Simulation summary

Within r²SCAN, Mg2Zn [I4/mcm] is found to have an elastic constant (C11) of 59.5 GPa, an elastic constant (C12) of 53.5 GPa, an elastic constant (C13) of 40.2 GPa, an elastic constant (C33) of 76.2 GPa, an elastic constant (C44) of 30.4 GPa and an elastic constant (C66) of 21.9 GPa.
Ge3S4SeY8 [R-3m] was studied in r²SCAN, where its interband ε2 (0.5 eV) equals 8.1, its interband ε2 (0.75 eV) equals 3.6, its interband ε2 (1 eV) equals 6.0, its interband ε2 (1.25 eV) equals 6.3, its interband ε2 (1.5 eV) equals 7.4 and its interband ε2 (2 eV) equals 8.6.
Within r²SCAN, AgCu5Pd6 [Cmmm] is found to have a field gradient Vzz (Ag) of -1.69 ×10²¹ V/m² and a field gradient's asymmetry (Ag) of 0.45.
Within r²SCAN, BaF11Ta2 [Ibam] is found to have a log moment slope with log volume of 0.02 and a hydrostatic bulk modulus of 54.9 GPa.